Simulation summary

| formula | symmetry | theory | result |
|---|---|---|---|
| FrLiSnF6 | P312 | r²SCAN | conduction-band density-of-states effective mass 0.64 m₀; Nc at 300 K 1.3e+19 cm⁻³; ΔE to next CB 2.47 eV; hole effective mass mp* 3.6 m₀; effective hole mass for density of states calculations 6.5 m₀; effective DOS Nv (T = 300 K) 4.2e+20 cm⁻³ |
| UNbO5 | P2221 | r²SCAN+U | conduction-band density-of-states effective mass 3.2 m₀; Nc at 300 K 1.5e+20 cm⁻³; energy separation to the next conduction band of the same spin 0.00 eV; hole effective mass mp* 43 m₀; effective hole mass for density of states calculations 18 m₀; effective DOS Nv (T = 300 K) 2e+21 cm⁻³ |
| bixbyite indium sesquioxide | Ia-3 | r²SCAN | conduction-band density-of-states effective mass 0.21 m₀; Nc at 300 K 2.3e+18 cm⁻³; ΔE to next CB 4.11 eV; hole effective mass mp* 5.5 m₀; effective hole mass for density of states calculations 15 m₀; effective DOS Nv (T = 300 K) 1.4e+21 cm⁻³ |
| Bi2ZnCrO6 | Cm | r²SCAN+U | conduction-band density-of-states effective mass 8.3 m₀; Nc at 300 K 6e+20 cm⁻³; energy separation to the next conduction band of the same spin 1.25 eV; hole effective mass mp* 6.2 m₀; effective hole mass for density of states calculations 7.4 m₀; effective DOS Nv (T = 300 K) 5e+20 cm⁻³ |